DFT results

Calculations on BaIn2SbP (P63mc) with MACE-MPA-0 (machine-learned potential) yield a B0 of 37 GPa. Calculations on 4H-Au with r2SCAN (remark: doubtful) yield an average Fermi velocity of 14.04 10⁵ m/s.